Computed values

## ZrBeSi (P63/mmc), (10-12) surface
r2SCAN+rVV10 results
surface energy γ: 2.28 J m⁻²

## PbGeS2(101) slab (P-1)
r2SCAN+rVV10 results
surface energy γ: 0.35 J m⁻²

## rock-salt tin monoarsenide(100) slab
r²SCAN results
surface energy γ: 0.38 J m⁻²

## SnCu2O3(13-1) slab (C2/m)
r²SCAN results
remark: perhaps lowered by a distortion
surface energy γ: 0.61 J m⁻²

## SnCs2BrF5(101) slab (I4mm)
r2SCAN+rVV10 results
surface energy γ: 0.14 J m⁻²

## Pd2CaGe2(103) slab (I4/mmm)
r2SCAN+rVV10 results
surface energy γ: 1.08 J m⁻²

## PtYb(110) slab (Pm-3m)
r2SCAN+rVV10 results
surface energy γ: 1.31 J m⁻²

## L12 YPt3 (Pm-3m), (110) surface
GGA-PBE results
surface energy γ: 1.69 J m⁻²

## Ir2Ca2Si(111) slab (C2/c)
r²SCAN results
surface energy γ: 1.19 J m⁻²

## Zr2KTeS3(001) slab (I4/mmm)
r2SCAN+rVV10 results
surface energy γ: 0.16 J m⁻²

## α-ditantalum carbide(0001) slab (P-3m1)
r2SCAN+rVV10 results
surface energy γ: 3.43 J m⁻²

## Au2ScLi(111) slab (Fm-3m)
r2SCAN+rVV10 results
surface energy γ: 1.24 J m⁻²

## Y8Sb7 (Fm-3m), (100) surface
r²SCAN results
surface energy γ: 0.59 J m⁻²

## Ra3ScPo2S3 (P63/mcm), (11-21) surface
r2SCAN+rVV10 results
surface energy γ: 0.65 J m⁻²

## YSrTe2(10-17) slab (R-3m)
GGA-PBE results
surface energy γ: 0.46 J m⁻²

## Ca3Au (Pnma), (011) surface
GGA-PBE results
surface energy γ: 0.57 J m⁻²

## UPa3(110) slab (Pm-3m)
GGA-PBE results
surface energy γ: 1.54 J m⁻²

## Ir2YSi2(001) slab (I4/mmm)
r²SCAN results
surface energy γ: 1.69 J m⁻²

## half-Heusler NiMgSb(110) slab, ISPIN = 1
r²SCAN results
surface energy γ: 1.10 J m⁻²

## strontium hafnium sulfide (SrHfS3) (Pm-3m), (110) surface plane, a different cut
r²SCAN results
remark: perhaps lowered by a distortion
surface energy γ: 1.49 J m⁻²

## Pd2Ba(11-21) slab (P6/mmm)
GGA-PBE results
surface energy γ: 0.75 J m⁻²

## Mg4La3Ge4(110) slab (Immm)
r²SCAN results
surface energy γ: 0.93 J m⁻²

## PtLa(111) slab (Pm-3m)
r2SCAN+rVV10 results
surface energy γ: 1.11 J m⁻²

## CaF2-type nickel disilicide(311) slab, ISPIN = 1
r2SCAN+rVV10 results
surface energy γ: 1.62 J m⁻²